Computed values

Calculations on Li4AuI2Cl (P2/m) with DFT (PBEsol) (remark: doubtful) yield a hole effective mass (harmonic mean over directions) of 0.358 m_0.